First-principles data

* hexagonal Hf4ZnAlN2 (P-6m2), neutral V_Al, supercell size: 32 atoms: HSE12s density of states within about 0.4 eV of the Fermi level 0.353 states/eV per atom
* monoclinic Al5Sb3Te3 (Pm), Br_Te (2-fold site), site fraction 1/9: r²SCAN+rVV10 (remark: doubtful) substitution energy 0.01 eV
* monoclinic Ta2Nb6AsP7 (Pm), neutral V_P (site 2 of 7), supercell size: 32 atoms: HSE06 calculated gap between filled and empty levels 0.000 eV
* monoclinic MoRu6(001) (C2/m), 11.9 Å slab: r²SCAN+SOC work function 4.23 eV
* orthorhombic Pt4Pd3 (Immm): EAM (force field) volume 14.8 Å³ per atom
* Mg3AuAg2, (101) film, thickness ≈ 9 Å, indexed as {310} in the underlying cubic cell, Li substituted for the outermost Ag: HSE06 calculated band gap 0.00 eV
* Ga4N2PAs (Amm2), Si substituting for As, 1 in 6: LDA (remark: doubtful: it includes the strain energy of another functional's geometry) substitution energy 1.12 eV
* hexagonal Mn6Ge2P (P-62m), neutral Mn_Ge, 27 atoms per supercell, pure elements as reference: r²SCAN+rVV10 (remark: doubtful: it includes the strain energy of another functional's geometry) defect formation energy 2.45 eV
* TaCu2Al (P4/mmm), (110) surface, 6.1 Å film: r²SCAN+SOC (remark: doubtful) density of states within about 0.2 eV of the Fermi level 0.597 states/eV per atom
* NaLiZnSe2 (C2/m), (010) surface, 4.0 Å film: HSE06 ionization potential 5.70 eV
* MgCd2S3 (P-3m1), (10-10) surface, 13.1 Å film: HSE06 surface energy 0.91 J/m²
* tetragonal Zn2TiO4, Ga_Zn (4-fold site), site fraction 1/8: r2SCAN net spin moment of the cell 1 μB, largest spin moment on one atom 0.341 μB
* monoclinic YHf2Zr3N6(100) (C2/m), 20.6 Å slab: HSE06 density of states within about 0.2 eV of the Fermi level 0.253 states/eV per atom
* tetragonal TaRh2Al (I4/mmm): r2SCAN energy of formation -0.82 eV per atom
* YTiIr2Al (I-4m2), (100) surface, 8.0 Å film: HSE06 calculated band gap 0.00 eV
* MgAl2O4 (Cmcm): DSH calculated widest gap near the Fermi level 9.069 eV, calculated gap between filled and empty levels 9.069 eV
* AgBSe2, Ga_B in a sheet, site fraction 1/8: r²SCAN+D3(BJ) (remark: doubtful: it includes the strain energy of another functional's geometry) substitution energy -0.88 eV
* YBiMo2N6 (C2/c): DSH onset of strong absorption (10 per μm) 3.004 eV, reflectance at 589 nm 26.36 %, refractive index at 589 nm 3.111, extinction coefficient at 589 nm 0.000, refractive index at 193 nm 2.595, extinction coefficient at 193 nm 1.889
* rhombohedral Cd2Zn3Se5(11-20) (R3m), 6.1 Å slab: PBEsol electron affinity 3.96 eV
* tetragonal Ti2C (I41/amd), vanadium-on-Ti substitution, site fraction 1/16: vdW-DF-cx (remark: doubtful: it includes the strain energy of another functional's geometry) substitution energy 0.50 eV
* triclinic AlGe13C2 (P1), long dopant–dopant distance: HSE12s (remark: doubtful: it includes the strain energy of another functional's geometry) interaction energy of the pair (negative for attraction) 0.042 eV
* orthorhombic CrMnSb2O8 (Cmmm), neutral Mn_Sb, 24 atoms per supercell, pure elements as reference: PBEsol (remark: not the ground state) defect formation energy -0.86 eV
* monoclinic NaYCoWO6 (P21), neutral V_Y, supercell size: 40 atoms: HSE06 (remark: doubtful) calculated widest gap near the Fermi level 1.444 eV
* hexagonal Sr3Cu2AgZn3 (P-62c): PBEsol calculated band gap 0.00 eV